Simulation summary

## AgInSiSe4 (No. 82)
HSE results
calculated minimum direct band gap: 2.373 eV
hole effective mass mh* harmonically averaged over directions: 0.968 m₀

## KZrO3 (C2/m)
HSE results
calculated minimum direct band gap: 5.151 eV

## anticotunnite lithium oxide, uniaxially strained by -1% along [010]
WC results
calculated minimum direct band gap: 5.799 eV

## ZrSn2Se6 (R-3)
sX-LDA results
calculated minimum direct band gap: 0.841 eV

## Na6Al2As3P (No. 8)
HSE results
calculated minimum direct band gap: 1.893 eV

## BaThF6 (No. 225)
HSE results
calculated minimum direct band gap: 8.363 eV

## ordered In0.4Al0.6N (No. 119)
LDA results
calculated minimum direct band gap: 1.235 eV

## Cd2Zn3S3Se2 (No. 44)
HSE results
calculated minimum direct band gap: 2.183 eV

## Mg2Cd2HgTe5 (No. 44), -1.6% (100) biaxial strain
ωB97X results
remark: doubtful: the k-mesh, or the interpolation on it, may be too coarse
calculated minimum direct band gap: 6.081 eV

## Mo3WO12 (P1), +1.5% biaxial strain in the (001) plane
HISS+SOC results
calculated minimum direct band gap: 3.419 eV
total energy per atom referenced to zero strain: 0.633 meV/atom
average in-plane stress (tensile positive): 0.066 GPa

## Hf2N2S (No. 164), uniaxially strained by +2.25% along [0001]
PBE0 results
calculated minimum direct band gap: 3.826 eV

## SrMg2PAs (No. 156)
GGA-PBEsol results
calculated minimum direct band gap: 1.855 eV

## InAlN2 (P-4m2), at 3 GPa
GW (G0W0 from PBE) results
calculated minimum direct band gap: 2.204 eV
expt.: Al0.5In0.5N (alloy, wurtzite, P63mc): optical gap 2.56 eV (film, sputtered on sapphire, degenerate n-type 10^20-10^21 cm-3, Burstein-Moss shifted)

## K3H2F (No. 71), pressurized to 1.5 GPa
HSEsol+SOC results
calculated minimum direct band gap: 5.101 eV

## InAl3P2As2 (No. 38), uniaxially strained by +2.4% along [100]
PBE0 results
calculated minimum direct band gap: 2.783 eV

## Ba2Nb2O7 (No. 12), +3% [010] uniaxial strain, lateral dimensions fixed
r²SCAN results
calculated minimum direct band gap: 4.753 eV

## B2AsSb (No. 115), -2.25% [001] uniaxial strain, lateral dimensions fixed
DD-r²SCANH results
calculated minimum direct band gap: 1.257 eV

## Ga2AlPAs2 (No. 119)
PBEsol+D3(BJ)+SOC results
calculated minimum direct band gap: 1.211 eV

## CsKS (No. 166), constrained to the CsKSe lattice
HSE results
calculated minimum direct band gap: 2.932 eV

## Sc2HfO5 (No. 63)
HSEsol+SOC results
calculated minimum direct band gap: 6.577 eV

## Ge5Si3 (Pm), +3.6% biaxial strain in the (001) plane
HSE results
remark: doubtful
calculated minimum direct band gap: 0.537 eV

## LiNbO3-type zinc metatitanate, +1.6% [1-100] uniaxial strain, lateral dimensions fixed
DD-RSH-CAM results
calculated minimum direct band gap: 5.896 eV
expt.: unstrained ZnTiO3 (R-3): band gap 3.1 eV

## CaMgS2 (No. 123), +3.6% (001) biaxial strain
LC-ωPBE results
calculated minimum direct band gap: 7.951 eV

## CsRbK2ZnP2 (No. 160)
M05-2X results
calculated minimum direct band gap: 3.127 eV